Calculated properties

When the band of the Hf-N stretch of NH2 bonded to Hf and N (one mode per cell) at the reacting site after the step O-HfCl3* + N2H4 → O-HfCl2(NHNH2)* + HCl (earlier: HfCl4 binds at O-H and loses Cl as HCl) on OH-terminated α-cristobalite SiO2(101) with 4.9 single Si-OH groups per nm² (in-plane cell area of 1.6 nm²) is calculated with DFT-PBEsol (remark: such values missed their lab check in r2SCAN+rVV10; another conformer than in r2SCAN+rVV10; the product may have lower forms; less sure, as it couples to atoms that were held), the ω_harm is 358 cm^-1.